Calculated properties

| Crystal | Symmetry | Method | Energy width ΔE of the hyperbolic window [eV] | Average interband dielectric loss factor ε″ over the 800–2500 nm band |
|---|---|---|---|---|
| tetragonal intermetallic VPdPt2 | I4/mmm, no. 139 | r2SCAN meta-GGA | 0.00 | 57 |